First-principles data

[PET-MAD (a learned potential, repeats: 2x2x1)] S hopping along Si⁰-Si²⁺-O at a Si(001)/SiO2 interface, model A (entry 55: Si-Si 2.37 Å, Si-O-Si 148°): energy change in the hop = 2.55 eV, migration barrier = 3.42 eV
[r2SCAN (VASP, relaxed)] P migration along the O–Si⁴⁺–O path in a-SiO₂ containing an oxygen vacancy (around site 113, Si–O–Si angles 148° and 147°): energy change in the hop = -0.538 eV, migration barrier = 0.876 eV
[PET-MAD (a learned potential)] O hopping along Si³⁺-CH2(for O)-Si⁴⁺ at a thick Si(001)/SiO2 interface, model F (across 7: Si-O-Si 132°) at +5.0% strain: energy change in the hop = -0.133 eV, migration barrier = 1.73 eV
[r2SCAN (CP2K, on a learned potential's structure)] C hopping along CH2(for O)-Si⁴⁺-CH2(for O) at a Si(110)/SiO2 interface, model D (around 29: Si-O-Si 158° and 144°): energy change in the hop = -0.246 eV, migration barrier = 3.60 eV
[PET-MAD (a learned potential)] As migrating at the Si(111)–SiO₂ boundary (path Si⁰→Si³⁺→O, model A, entry #3, r(Si–Si) = 2.34 Å, θ(Si–O–Si) = 124°): energy change in the hop = 2.92 eV, migration barrier = 2.92 eV
[PET-MAD (a learned potential)] Ga hopping along Ge(for Si²⁺)-O-Si²⁺ at a Si(001)/SiO2 interface, model B (across 13: Si-O-Si 143°) at +3.0% strain: energy change in the hop = 1.11 eV, migration barrier = 1.38 eV
[PET-MAD (a learned potential)] N hopping along Si⁰-Si³⁺-O at a Si(001)/SiO2 interface, model B (entry 5: Si-Si 2.34 Å, Si-O-Si 137°) at +0.4% strain: energy change in the hop = 6.27 eV, migration barrier = 6.41 eV
[r2SCAN (VASP, on a learned potential's structure)] Si(001)/SiO₂ interface model A at +4.8% strain with C migrating along NH-Si(IV)-O around site 4 (NH substituted for one O, Si-O-Si angles 126° and 162°): energy change in the hop = 1.93 eV, migration barrier = 3.37 eV
[r2SCAN (CP2K, on a learned potential's structure, spin orbit: False)] Ge migration along the Si¹⁺–Si¹⁺–O path at the Si(110)/SiO₂ interface (model D, entry 51, d(Si–Si) = 2.46 Å, ∠Si–O–Si = 149°): energy change in the hop = -0.0753 eV, migration barrier = 1.49 eV
[PET-MAD (a learned potential)] C migration along the C(Si³⁺ site)–C(O site)–C(Si⁴⁺ site) path at the Si(111)/SiO₂ interface (model A, across site 42, Si–O–Si angle 162°): energy change in the hop = -0.207 eV, migration barrier = 1.22 eV
[PET-MAD (a learned potential)] O hopping along Si²⁺-O-Si³⁺ at a Si(001)/SiO2 interface, model B (across 24: Si-O-Si 152°) at +7.5% strain: energy change in the hop = 0.000 eV, migration barrier = 0 eV
[HSE06] Zn hopping along Si⁰-Si²⁺-O at a Si(001)/SiO2 interface, model B (entry 21: Si-Si 2.35 Å, Si-O-Si 142°) at -1.5% strain: energy change in the hop = 1.62 eV, migration barrier = 3.20 eV
[HSE06 (VASP, on a learned potential's structure)] Si(2+)-Si(3+)-O jump of Sb in Si(001)/SiO₂ interface model B (entry 6, r(Si-Si) = 2.32 Å, θ(Si-O-Si) = 137°): energy change in the hop = 0.254 eV, migration barrier = 0.254 eV
[PET-MAD (a learned potential)] B hopping along Si⁰-Ge(for Si¹⁺)-O at a Si(110)/SiO2 interface, model A (entry 55: Si-Si 2.30 Å, Si-O-Si 148°): energy change in the hop = -1.02 eV, migration barrier = 0.949 eV
[PET-MAD (a learned potential)] Pd hopping along Si⁰-Si³⁺-O at a Si(111)/SiO2 interface, model A (entry 45: Si-Si 2.36 Å, Si-O-Si 141°) with charge -1: energy change in the hop = 3.16 eV, migration barrier = 3.22 eV
[PET-MAD (a learned potential)] Be migration along Si²⁺-O-Si⁴⁺ at the Si(001)/SiO₂ interface (model A, across site 15, Si-O-Si angle 142°): energy change in the hop = 1.09 eV, migration barrier = 1.87 eV